Simulation summary

We ran GFN1-xTB (tight binding) on In4P2AsSb (I-42m) and found that its volume is 28.7 Å³/atom. We ran r²SCAN on CdZn3S3Se (P3m1) and found that its volume is 21.8 Å³/atom. When Zn2SbAsO7 (C2/m) is calculated with SevenNet-l3i5 (machine-learned potential), the volume is 13.3 Å³/atom. We ran MACE-MPA-0 (machine-learned potential) on the Hf-Au-Ag-Al compound Hf4AuAgAl6 (C2/m) (-2% (001) biaxial strain) and found that its volume is 17.2 Å³/atom. When PbSnSeTe (P4/mmm) is calculated with GGA-PBE, the volume is 31.6 Å³/atom. We ran GGA-PBEsol on CsSnCl2Br (P4/mmm) and found that its volume is 35.5 Å³/atom. When SnGeSe4 (P-3m1) is calculated with rev-vdW-DF2, the volume is 24.4 Å³/atom. We ran MACE-MPA-0 (machine-learned potential) on lanthanum hafnium oxide (La4Hf3O12) (R-3) and found that its volume is 13.8 Å³/atom. We ran r²SCAN on the W-Ga compound W2Ga3 (P4/m) and found that its volume is 15.2 Å³/atom. We ran PET-MAD-S 1.6 (machine-learned potential) on VW2Ge3Si3 (Cm) (-1.5% (001) biaxial strain) and found that its volume is 13.6 Å³/atom. We ran r2SCAN+D3(BJ) on scandium gallium telluride (ScGaTe3) (P3m1) and found that its volume is 31.9 Å³/atom. When bismuth tantalum sulfide (BiTaS4) (P-6m2) is calculated with PBE+D3(BJ), the volume is 21.3 Å³/atom.